DFT results

r²SCAN+rVV10 predicts that Ca2GeSe3 [#8] has a shear modulus of 30 GPa and a modulus of elasticity of 73 GPa.
r²SCAN+U predicts that molybdenum(VI) oxide [#40] has a shear modulus of 40 GPa and a modulus of elasticity of 92 GPa.
r²SCAN gives Ra6Hf5TiO18 [#12] a shear modulus of 108 GPa and a modulus of elasticity of 267 GPa.
r²SCAN predicts that WFeGe [F-43m] has a shear modulus of 119 GPa and a modulus of elasticity of 305 GPa.
r²SCAN gives VB3 [#166] a shear modulus of 161 GPa and a modulus of elasticity of 392 GPa.
r²SCAN+rVV10 gives InGa3S4 [Cmce] a shear modulus of 20 GPa and a modulus of elasticity of 51 GPa.
r²SCAN gives NbGaAl4 [#182] a shear modulus of 57.1 GPa and a modulus of elasticity of 147 GPa.
r²SCAN+U predicts that TiVO3 [#33] has a shear modulus of 58 GPa and a modulus of elasticity of 153 GPa.
r²SCAN gives ScMn4Co8Ga3 [Pm-3m] a shear modulus of 84 GPa and a modulus of elasticity of 209 GPa.
r²SCAN predicts that Mn4Co4GeSi3 [#6] has a shear modulus of 85 GPa and a modulus of elasticity of 218 GPa.
r²SCAN+U gives KTl3Cu4O4 [#5] a shear modulus of 11 GPa and a modulus of elasticity of 28 GPa.
r²SCAN predicts that MnN [P63mc] has a shear modulus of 44 GPa and a modulus of elasticity of 121 GPa.
r²SCAN+D4 gives PtAu3H2 [#63] a shear modulus of 13 GPa and a modulus of elasticity of 38 GPa.
r²SCAN gives PtBe4Al [#186] a shear modulus of 129 GPa and a modulus of elasticity of 307 GPa.
r²SCAN+rVV10 gives Mg2CdSb2 [#137] a shear modulus of 18 GPa and a modulus of elasticity of 47 GPa.
r²SCAN predicts that Li8Mg3CdSi4Te16 [#81] has a shear modulus of 12 GPa and a modulus of elasticity of 31 GPa.
r²SCAN+U predicts that NiMn(BO3)2 [#148] has a shear modulus of 110 GPa and a modulus of elasticity of 274 GPa.
r²SCAN predicts that Ba2Zn5Ga3 [#38] has a shear modulus of 30 GPa and a modulus of elasticity of 76 GPa.
r²SCAN gives molybdenum difluoride dioxide [#63] a shear modulus of 24 GPa and a modulus of elasticity of 56 GPa.
PBEsol predicts that TiNb4O5 [#166] has a shear modulus of 151 GPa and a modulus of elasticity of 378 GPa.
r²SCAN predicts that AgAlTe3 [Pnma] has a shear modulus of 14 GPa and a modulus of elasticity of 36 GPa.
r²SCAN predicts that indium(III) iodide [#70] has a shear modulus of 7 GPa and a modulus of elasticity of 16 GPa.
r²SCAN+rVV10 predicts that AgRh2Ir3Sb4Te2Se6 [#143] has a shear modulus of 65 GPa and a modulus of elasticity of 166 GPa.
r²SCAN predicts that LiErHg2 [Fm-3m] has a shear modulus of 13 GPa and a modulus of elasticity of 36 GPa.